Simulation summary

Crystal; Theory; Remark; Harmonic-oscillator adsorption free energy at 10 Pa, 200 °C [eV]; Harmonic-oscillator adsorption free energy at 10 Pa, 300 °C [eV]; Harmonic-oscillator adsorption free energy at 10 Pa, 400 °C [eV]
N2H4 adsorbed on Mo(111); RPBE//rev-vdW-DF2; the same calculation in rev-vdW-DF2 missed its lab check on binding energies; 0.56; 0.81; 1.06
CH₃NH₂ surface species on an MoSi₂(112) slab (tetragonal, Si-terminated); optB88-vdW//rev-vdW-DF2; the same calculation in rev-vdW-DF2 missed its lab check on binding energies; 0.02; 0.26; 0.50
N(CH₃)₃ adsorbate on Rh(111); optB88-vdW//rev-vdW-DF2; the same calculation in rev-vdW-DF2 missed its lab check on binding energies; -0.11; 0.14; 0.40
cyclic adsorbate cyclo[C(CH₂CH₃)CH₂CH₂CH₂CH₂CH] on a Ru(101̄5) slab; optB88-vdW//rev-vdW-DF2; the same calculation in rev-vdW-DF2 missed its lab check on binding energies; -0.74; -0.45; -0.16
CH₃NH₂ on the Si-terminated C49-TiSi₂(021) surface (a < c < b); r²SCAN+rVV10//rev-vdW-DF2; the same calculation in rev-vdW-DF2 missed its lab check on binding energies; 0.12; 0.36; 0.59